Calculated properties

SevenNet-0 (machine-learned potential) run on Ga2AlAs2P in #22 (remark: doubtful: the cell and its end members may not have kept one structure) finished: mixing energy relative to Ga2AlAs3 and Ga2AlP3 in the F222 structure = 30.04 meV atom⁻¹
DFT (PBEsol) run on Ga2AlAsP2 in #5 (remark: doubtful: the cell and its end members may not have kept one structure) finished: mixing energy relative to Ga2AlAs3 and Ga2AlP3 in the F222 structure = 9.842 meV atom⁻¹